Simulation summary

Experimentally, bulk Sn (α (gray tin), Fd-3m) has a band gap of 0.0 eV (zero-gap).
Q: What does PBE give for the (0001) lonsdaleite-type Sn surface (7.7 Å film, hydrogen-capped) (remark: doubtful: the gap is so narrow that the bands may be crossed or inverted)?
A: The calculated band gap is 0.09 eV.

Task: estimate the PBE result for a substitutional selenium impurity at the phosphorus site (SeP) (site 1 of 2) in Mn2P (space group P-62m) (11.1% Se).
Answer: lattice constant a 6.126 Å, lattice constant c 3.284 Å, mean distance from the doped site to its 9 nearest neighbours 2.515 Å and change in volume per atom 1.817 %

Q: What does PW91 give for Be4TeSe3 (space group P-43m)?
A: The mean electronic relative permittivity is 6.433, the long-wavelength refractive index (mean over directions) is 2.536 and the birefringence (extraordinary less ordinary index) is 0.000.

Q: What does PBE give for a substitutional aluminum impurity at the silicon site (AlSi) (site 1 of 4) in GeSi2N4 (space group Pm) (1 in 8) (remark: doubtful: it includes the strain energy of another functional's geometry)?
A: The substitution energy is 1.18 eV.